First-principles data

Crystal, Space group, System, Method, Result, observed
In3Al2As2Sb3, #8, -2% biaxial strain in the (001) plane, HSE06, volume 29 A^3/atom, -
BaCu2O3, Cmmm, -0.5% biaxial strain in the (001) plane, r2SCAN, lattice parameter a 3.961 Å; b lattice parameter 11.53 Å; c-axis lattice parameter 3.906 Å; theoretical density 5.816 g/cm³; average nearest-neighbour interatomic distance 2.029 Å; minimum first-shell coordination distance d_min of Ba 2.782 Å, -
indium(I) fluoride (InF), -, two-dimensional structure, PBEsol, average nearest-neighbour interatomic distance 2.318 Å; thickness d from the bottommost to the topmost atom 3.143 Å; lattice parameter a 4.597 Å; b lattice parameter 5.633 Å; average of the 5 shortest interatomic distances from the In site 2.664 Å, -
B1 yttrium(III) nitride, -, +0.75% uniaxial strain along [001], QSGW, calculated bandgap energy 1.4 eV, unstrained YN (Fm-3m): band gap = 1.5 eV
Pd8SbP2, #12, -1.5% biaxial strain in the (100) plane, r²SCAN+SOC, "near-Fermi-level density of states (DOS, window half-width ≈ 0.4 eV) 0.351 states/eV per atom", -
HfZrCr6N8, Fmmm, on the lattice of HfZrTi6N8, r2SCAN, average nearest-neighbour interatomic distance 2.128 Å; average of the 6 shortest interatomic distances from the Cr site 2.155 Å, -
TiRuPt2Si5, P3m1, -, PET-OMat-S (machine-learned potential), elastic constant C44 34.72 GPa; ν (Hill average) 0.400; isotropic aggregate VP 5.111 km s⁻¹; transverse acoustic velocity vT in polycrystalline form 2.089 km s⁻¹; Debye temperature from elastic constants 278.2 K, -
Ni3B2, Immm, -, r2SCAN, lattice parameter a 3.052 Å; b lattice parameter 4.407 Å; c-axis lattice parameter 6.249 Å; theoretical density 7.812 g/cm³; average nearest-neighbour interatomic distance 1.968 Å; minimum first-shell coordination distance d_min of Ni 2.018 Å, Ni3B2 (phase not stated): density = 7.5 g/cm³ (pycnometric)